formula & symmetry & theory & N(E) within ~0.4 eV of E_F [states/eV per atom] \\
\hline
HfTa2Rh3Zn6 & Cmm2 & DFT-LDA & 0.506 \\